Calculations on Cs3PtH5 [P4/mbm] with r²SCAN yield an elastic constant (C11) of 20.5 GPa, an elastic constant (C12) of 10.3 GPa, an elastic constant (C13) of 9.8 GPa, an elastic constant (C33) of 30.2 GPa, an elastic constant (C44) of 2.7 GPa and an elastic constant (C66) of 11.2 GPa.